{"formula": "Y3Pd3Zn8", "sg": "Immm", "xc": "r2SCAN meta-GGA", "per-atom electron population of the occupied Y(4d) states": 2.5, "occupied Y 4d band centre relative to E_F [eV]": -2.31, "per-atom electron population of the occupied Pd(4d) states": 9.4, "occupied Pd 4d band centre relative to E_F [eV]": -3.26, "per-atom electron population of the occupied Zn(3d) states": 10, "occupied Zn 3d band centre relative to E_F [eV]": -7.46}
{"formula": "Mo₂AsS₂", "sg": "P2₁/m", "xc": "r2SCAN meta-GGA", "per-atom electron population of the occupied S(3p) states": 4.2, "occupied S 3p band centre relative to E_F [eV]": -4.58}
{"formula": "NbMnFe4", "sg": "F-43m", "xc": "r2SCAN meta-GGA", "per-atom electron population of the occupied Nb(4d) states": 4.4, "occupied Nb 4d band centre relative to E_F [eV]": -2.56, "per-atom electron population of the occupied Mn(3d) states": 5.6, "occupied Mn 3d band centre relative to E_F [eV]": -2.42, "per-atom electron population of the occupied Fe(3d) states": 6.8, "occupied Fe 3d band centre relative to E_F [eV]": -2.50}
{"formula": "MgAg₇", "sg": "Fm-3m", "xc": "r2SCAN meta-GGA", "per-atom electron population of the occupied Ag(4d) states": 9.9, "occupied Ag 4d band centre relative to E_F [eV]": -4.90}
{"formula": "RbAuPSe₂S", "sg": "C2/m", "xc": "r²SCAN+rVV10", "per-atom electron population of the occupied Rb(4p) states": 6.0, "band center ε_4p − E_VBM of occupied Rb states [eV]": -10.47, "per-atom electron population of the occupied Au(5d) states": 9.6, "band center ε_5d − E_VBM of occupied Au states [eV]": -3.16, "per-atom electron population of the occupied P(3p) states": 3.0, "per-atom electron population of the occupied Se(4p) states": 4.5}
{"formula": "NaPt3B", "sg": "P6/mmm", "xc": "r2SCAN meta-GGA", "per-atom electron population of the occupied Pt(5d) states": 9.0, "occupied Pt 5d band centre relative to E_F [eV]": -3.47, "per-atom electron population of the occupied B(2p) states": 2.5, "occupied B 2p band centre relative to E_F [eV]": -5.46}
{"formula": "CsMgFe₂Cl₈", "sg": "P-1", "xc": "r²SCAN+U+rVV10", "per-atom electron population of the occupied Cs(5p) states": 6.0, "band center ε_5p − E_VBM of occupied Cs states [eV]": -7.19, "per-atom electron population of the occupied Fe(3d) states": 6.0, "band center ε_3d − E_VBM of occupied Fe states [eV]": -5.15, "per-atom electron population of the occupied Cl(3p) states": 5.6, "band center ε_3p − E_VBM of occupied Cl states [eV]": -2.89}
{"formula": "LaAgSi", "sg": "Immm", "xc": "r2SCAN meta-GGA", "per-atom electron population of the occupied La(5d) states": 2.1, "occupied La 5d band centre relative to E_F [eV]": -2.28, "per-atom electron population of the occupied La(4f) states": 0.2, "occupied La 4f band centre relative to E_F [eV]": -1.74, "per-atom electron population of the occupied Ag(4d) states": 9.7, "occupied Ag 4d band centre relative to E_F [eV]": -5.35}
{"formula": "YMnSi₂", "sg": "Cmcm", "xc": "r2SCAN meta-GGA", "per-atom electron population of the occupied Y(4d) states": 2.3, "occupied Y 4d band centre relative to E_F [eV]": -2.96, "per-atom electron population of the occupied Mn(3d) states": 5.9, "occupied Mn 3d band centre relative to E_F [eV]": -2.31, "per-atom electron population of the occupied Si(3p) states": 3.0, "occupied Si 3p band centre relative to E_F [eV]": -3.96}
{"formula": "CaSc₂O₄", "sg": "Cmcm", "xc": "r2SCAN meta-GGA", "per-atom electron population of the occupied Sc(3d) states": 1.2, "band center ε_3d − E_VBM of occupied Sc states [eV]": -2.33, "per-atom electron population of the occupied O(2p) states": 5.1, "band center ε_2p − E_VBM of occupied O states [eV]": -1.80}
{"formula": "Sr5Zn3", "sg": "P4/mmm", "xc": "r2SCAN meta-GGA", "per-atom electron population of the occupied Zn(3d) states": 10, "occupied Zn 3d band centre relative to E_F [eV]": -7.13}
{"formula": "Pd₇Pt₅", "sg": "Cm", "xc": "r2SCAN meta-GGA", "per-atom electron population of the occupied Pd(4d) states": 9.2, "occupied Pd 4d band centre relative to E_F [eV]": -2.73, "per-atom electron population of the occupied Pt(5d) states": 8.9, "occupied Pt 5d band centre relative to E_F [eV]": -3.18}
{"formula": "BaNi₄As₂", "sg": "R-3m", "xc": "r2SCAN meta-GGA", "per-atom electron population of the occupied Ba(5p) states": 6.0, "occupied Ba 5p band centre relative to E_F [eV]": -13.86, "per-atom electron population of the occupied Ni(3d) states": 8.9, "occupied Ni 3d band centre relative to E_F [eV]": -1.87, "per-atom electron population of the occupied As(4s) states": 1.7, "occupied As 4s band centre relative to E_F [eV]": -11.82}
{"formula": "NiSiTe", "sg": "Pca21", "xc": "r2SCAN meta-GGA", "per-atom electron population of the occupied Ni(3d) states": 8.8, "occupied Ni 3d band centre relative to E_F [eV]": -2.35, "per-atom electron population of the occupied Si(3p) states": 2.7, "occupied Si 3p band centre relative to E_F [eV]": -3.30, "per-atom electron population of the occupied Te(5s) states": 1.8, "occupied Te 5s band centre relative to E_F [eV]": -11.66}
{"formula": "MnZn₃Ga", "sg": "C2/c", "xc": "r2SCAN meta-GGA", "per-atom electron population of the occupied Ga(4p) states": 3.3, "occupied Ga 4p band centre relative to E_F [eV]": -3.95}
{"formula": "LiTl₂Cl₃", "sg": "Pnma", "xc": "r²SCAN+rVV10", "per-atom electron population of the occupied Tl(6s) states": 1.9, "band center ε_6s − E_VBM of occupied Tl states [eV]": -3.36, "per-atom electron population of the occupied Tl(6p) states": 0.8, "per-atom electron population of the occupied Cl(3p) states": 5.5, "band center ε_3p − E_VBM of occupied Cl states [eV]": -2.19}
{"formula": "Rh2Zn13", "sg": "P-1", "xc": "r2SCAN meta-GGA", "per-atom electron population of the occupied Rh(4d) states": 8.9, "occupied Rh 4d band centre relative to E_F [eV]": -2.54, "per-atom electron population of the occupied Zn(3d) states": 10, "occupied Zn 3d band centre relative to E_F [eV]": -7.79}
{"formula": "AcRuO₄Cl", "sg": "C2/m", "xc": "r2SCAN meta-GGA", "per-atom electron population of the occupied Ac(6d) states": 1.0, "band center ε_6d − E_VBM of occupied Ac states [eV]": -3.80, "per-atom electron population of the occupied Ac(5f) states": 0.4, "band center ε_5f − E_VBM of occupied Ac states [eV]": -3.13, "per-atom electron population of the occupied Ru(4d) states": 5.4, "band center ε_4d − E_VBM of occupied Ru states [eV]": -5.70}
{"formula": "CuPtWO6", "sg": "Pc", "xc": "r²SCAN+U", "per-atom electron population of the occupied O(2p) states": 4.9, "band center ε_2p − E_VBM of occupied O states [eV]": -3.83}
{"formula": "CsEuPSe4", "sg": "P21/m", "xc": "r²SCAN+rVV10", "per-atom electron population of the occupied Se(4p) states": 4.6, "band center ε_4p − E_VBM of occupied Se states [eV]": -3.63}
{"formula": "Sr₂(HF)₂(HF₂)₂(PF₆)F", "sg": "P4₁22", "xc": "r2SCAN meta-GGA", "per-atom electron population of the occupied P(3p) states": 0.8, "band center ε_3p − E_VBM of occupied P states [eV]": -5.50, "per-atom electron population of the occupied H(1s) states": 0.3, "band center ε_1s − E_VBM of occupied H states [eV]": -4.74, "per-atom electron population of the occupied F(2p) states": 5.6, "band center ε_2p − E_VBM of occupied F states [eV]": -1.59}
{"formula": "Pt3Ge", "sg": "Imma", "xc": "r2SCAN meta-GGA", "per-atom electron population of the occupied Pt(5d) states": 9.0, "occupied Pt 5d band centre relative to E_F [eV]": -3.55, "per-atom electron population of the occupied Ge(4s) states": 1.5, "occupied Ge 4s band centre relative to E_F [eV]": -9.61, "per-atom electron population of the occupied Ge(4p) states": 2.6, "occupied Ge 4p band centre relative to E_F [eV]": -5.51}
{"formula": "La6C2NCl3", "sg": "C2/m", "xc": "r2SCAN meta-GGA", "per-atom electron population of the occupied La(5d) states": 1.9, "occupied La 5d band centre relative to E_F [eV]": -2.27, "per-atom electron population of the occupied La(4f) states": 0.2, "occupied La 4f band centre relative to E_F [eV]": -2.30, "per-atom electron population of the occupied C(2p) states": 3.0, "occupied C 2p band centre relative to E_F [eV]": -1.77}
{"formula": "SrNi₄Ge₂", "sg": "I4/mcm", "xc": "r2SCAN meta-GGA", "per-atom electron population of the occupied Ni(3d) states": 8.9, "occupied Ni 3d band centre relative to E_F [eV]": -1.83, "per-atom electron population of the occupied Ge(4s) states": 1.5, "occupied Ge 4s band centre relative to E_F [eV]": -9.38, "per-atom electron population of the occupied Ge(4p) states": 3.3, "occupied Ge 4p band centre relative to E_F [eV]": -3.75}
{"formula": "Pd₄Ag₃Sn", "sg": "I4/mmm", "xc": "r2SCAN meta-GGA", "per-atom electron population of the occupied Pd(4d) states": 9.5, "occupied Pd 4d band centre relative to E_F [eV]": -2.67, "per-atom electron population of the occupied Ag(4d) states": 9.8, "occupied Ag 4d band centre relative to E_F [eV]": -4.51, "per-atom electron population of the occupied Sn(5s) states": 1.4, "occupied Sn 5s band centre relative to E_F [eV]": -8.13}
{"formula": "La₂PdAu", "sg": "Amm2", "xc": "r2SCAN meta-GGA", "per-atom electron population of the occupied La(5d) states": 2.1, "occupied La 5d band centre relative to E_F [eV]": -2.11, "per-atom electron population of the occupied La(4f) states": 0.2, "occupied La 4f band centre relative to E_F [eV]": -2.17, "per-atom electron population of the occupied Pd(4d) states": 9.2, "occupied Pd 4d band centre relative to E_F [eV]": -3.17}
{"formula": "SrCeInBr6", "sg": "P-31c", "xc": "r²SCAN+U", "per-atom electron population of the occupied Ce(5d) states": 1.6, "per-atom electron population of the occupied Ce(4f) states": 1.2, "band center ε_4f − E_VBM of occupied Ce states [eV]": -0.13, "per-atom electron population of the occupied In(5s) states": 2.0, "band center ε_5s − E_VBM of occupied In states [eV]": -2.38, "per-atom electron population of the occupied In(5p) states": 0.7}
{"formula": "AgSbOSe", "sg": "P2₁", "xc": "r2SCAN meta-GGA", "per-atom electron population of the occupied O(2p) states": 5.0, "band center ε_2p − E_VBM of occupied O states [eV]": -4.60, "per-atom electron population of the occupied Se(4p) states": 4.7, "band center ε_4p − E_VBM of occupied Se states [eV]": -2.49}
{"formula": "LiPb₂MnO₆", "sg": "R3", "xc": "r2SCAN meta-GGA", "per-atom electron population of the occupied Pb(6s) states": 1.2, "occupied Pb 6s band centre relative to E_F [eV]": -7.30, "per-atom electron population of the occupied Pb(6p) states": 0.9, "occupied Pb 6p band centre relative to E_F [eV]": -4.50, "per-atom electron population of the occupied Mn(3d) states": 4.8, "occupied Mn 3d band centre relative to E_F [eV]": -3.98}
{"formula": "ThMoTe2O9", "sg": "C2/c", "xc": "r2SCAN meta-GGA", "per-atom electron population of the occupied Te(5s) states": 1.4, "band center ε_5s − E_VBM of occupied Te states [eV]": -7.73, "per-atom electron population of the occupied Te(5p) states": 1.8, "band center ε_5p − E_VBM of occupied Te states [eV]": -3.95, "per-atom electron population of the occupied O(2p) states": 4.8, "band center ε_2p − E_VBM of occupied O states [eV]": -2.33}
{"formula": "ThGeN", "sg": "P21/m", "xc": "r2SCAN meta-GGA", "per-atom electron population of the occupied Ge(4p) states": 2.7, "occupied Ge 4p band centre relative to E_F [eV]": -2.51, "per-atom electron population of the occupied N(2p) states": 3.8, "occupied N 2p band centre relative to E_F [eV]": -2.73}
{"formula": "Cs2LaPuSe4", "sg": "P2/m", "xc": "r²SCAN+rVV10", "per-atom electron population of the occupied Pu(5f) states": 5.3, "band center ε_5f − E_VBM of occupied Pu states [eV]": -0.67, "per-atom electron population of the occupied Se(4p) states": 4.8, "band center ε_4p − E_VBM of occupied Se states [eV]": -2.19}